Calculated properties

Task: estimate the TPSS result for P substituting for B (10-fold site) in Fe2Ni2B3 (C2/c) (16.7% P).
Answer: spin polarization near E_F -26.76 %, net spin magnetization integrated over the cell 3.853 Bohr magnetons and max. atomic spin moment m_s 1.528 Bohr magnetons

Task: estimate the GGA-PBEsol result for a slab cut parallel to the (001) plane of MoW2 (roughly 14 angstroms thick).
Answer: lattice constant a 3.145 Å, mean nearest-neighbour (NN) spacing 2.674 Å and height difference Δz between the highest and lowest atoms 12.24 Å

Task: estimate the GGA-PBEsol result for a monoclinic Al4Co3(001) slab (No. 12) (film 9.0 angstroms in thickness).
Answer: γ_surf 1.87 J/m^2

Q: What does GGA-PBE give for a two-dimensional (2D) nanosheet of ordered Sb2Se1.5Te0.75S0.75 (remark: doubtful: it includes the strain energy of another functional's geometry)?
A: The enthalpy of formation is -0.13 eV per atom.

Q: What does GGA-PBE give for a neutral B monovacancy (v_B) (site 1 of 2) in orthorhombic VScB4 (No. 47) (calculated in a cell of 24 atoms)?
A: The average DOS within approximately ±0.4 eV of the Fermi level is 0.297 states/eV per atom.

Q: What does PBE+D3 give for trigonal ordered GaTe0.25S0.25Se0.5 (No. 156)?
A: The mean atomic volume is 25.6 Å³/atom.

Q: What does LDA give for ScAlN2 (C2/m)?
A: The mean atomic volume is 9.6 Å³/atom.

Q: What does r²SCAN give for rhombohedral In4NP3 (No. 160)?
A: The calculated band gap E_g is 0.00 eV.

Q: What does r²SCAN give for a substitutional Ga impurity (GaC) in hexagonal diamond (C) (sublattice concentration 1/72) (remark: doubtful: the moment doesn't fit the electron count, so bands are partly filled on this k-mesh)?
A: The net spin magnetization integrated over the cell is 0.556 Bohr magnetons and the max. atomic spin moment m_s is 0.048 Bohr magnetons.

Q: What does GGA-PBE give for Nb substituting for Ti in GeTiO4 (P-421m) (1 in 4)?
A: The net spin magnetization integrated over the cell is 0.969 Bohr magnetons and the max. atomic spin moment m_s is 0.188 Bohr magnetons.

Task: estimate the PW91 result for the (10-11) surface of CoAl4 (R-3m) (4.9 Å film).
Answer: net magnetic moment μ 0.18 μ_B/atom

Q: What does GGA-PBE give for the (11-20) surface of TaPbSe2 (P-6m2) (5.2 Å film)?
A: The WF is 4.40 eV.

Q: What does GGA-PBE give for an orthorhombic PdPtSi2(100) slab (No. 31) (film 3.6 angstroms in thickness)?
A: The WF is 4.90 eV.

Task: estimate the optB88-vdW result for a neutral Pb monovacancy (VPb) (site 1 of 3) in triclinic CdPb5Te6 (No. 2) (24-atom cell, μ_i = μ_i(pure element)) (remark: doubtful: it includes the strain energy of another functional's geometry).
Answer: formation energy 2.10 eV

Task: estimate the GGA-PBE result for the (010) surface of In2GaAsSb2 (Imm2) (6.7 Å film).
Answer: γ_surf 0.43 J/m^2

Task: estimate the GGA-PBEsol result for a C54-TiSi2(100) slab (film 4.8 angstroms in thickness).
Answer: γ_surf 2.21 J/m^2

Task: estimate the GGA-PBE result for tetragonal LiCsTeO4 (No. 82).
Answer: lattice constant a 6.033 Å, cell length c 8.212 Å, mass density 3.682 g/cc, mean nearest-neighbour (NN) spacing 2.047 Å and min. internuclear distance 1.845 Å

Q: What does GGA-PBE give for the (110) surface of NiIr (P4/mmm) (3.8 Å film)?
A: The average DOS within approximately ±0.2 eV of the Fermi level is 1.797 states/eV per atom.

Task: estimate the GGA-PBEsol result for Fe substituting for Re in ThReB4 (Cmmm) (1 in 4).
Answer: average DOS within approximately ±0.4 eV of the Fermi level 0.344 states/eV per atom, net spin magnetization integrated over the cell 0.001 Bohr magnetons and max. atomic spin moment m_s 0.001 Bohr magnetons

Q: What does HSE06@PBE give for a two-dimensional (2D) nanosheet of monoclinic ordered MoSe1.25S0.75 (No. 8) (1 ML) (remark: doubtful)?
A: The IP is 5.48 eV.

Q: What does MACE-MPA-0 (machine-learned potential) give for trigonal Sn3Ag5PdCo3 (No. 156)?
A: The elastic modulus C44 is 11.70 GPa and the highest zone-center phonon frequency of the computed cell is 184.0 cm^-1.

Q: What does PBE0@PBE give for the (11-20) surface of CuPt-ordered Ga2PAs (R3m) (3.9 Å film)?
A: The IP is 6.15 eV.

Task: estimate the GGA-PBEsol result for a sheet of WS2 (under +1.2% of biaxial strain in its plane).
Answer: IP 5.77 eV

Q: What does MS2 give for an orthorhombic MoW2Si6(001) slab (No. 21) (film 6.6 angstroms in thickness)?
A: The WF is 4.30 eV.

Task: estimate the PBEsol+D3 result for a neutral Na monovacancy (VNa) (11-fold site) in hexagonal BiNa3 (No. 194) (calculated in a cell of 24 atoms) (remark: doubtful).
Answer: net spin magnetization integrated over the cell 0.320 Bohr magnetons and max. atomic spin moment m_s 0.051 Bohr magnetons

Task: estimate the rVV10 result for tetragonal Pd5CoI2 (No. 139).
Answer: average DOS within approximately ±0.2 eV of the Fermi level 1.093 states/eV per atom, spin polarization near E_F -38.67 % and max. atomic spin moment m_s 2.333 Bohr magnetons

Task: estimate the GGA-PBE result for a rhombohedral ordered In0.8Al0.2P0.2As0.8(11-20) slab (No. 160) (film 8.6 angstroms in thickness).
Answer: E_vac − E_CBM 4.03 eV

Task: estimate the optB88-vdW result for the (11-20) surface of AuGaTe2 (P3m1) (4.4 Å film).
Answer: E_vac − E_CBM 3.94 eV

Q: What does GFN1-xTB (tight binding) give for rhombohedral ordered Ge0.1Si0.9 (No. 160)?
A: The K_0 is 83 GPa.

Q: What does r²SCAN+D3(BJ) give for monoclinic Sn2GeSSe5 (No. 8)?
A: The electron effective mass m* is 0.36 m₀.

Q: What does HSE06+D3(BJ) give for a beta-LiAsSe2(010) slab (film 5.4 angstroms in thickness)?
A: The E_vac − E_CBM is 4.11 eV.

Q: What does optB88-vdW give for a two-dimensional (2D) nanosheet of monoclinic PtHfS2Se2 (No. 6) (2-layer) (remark: doubtful)?
A: The IP is 6.01 eV.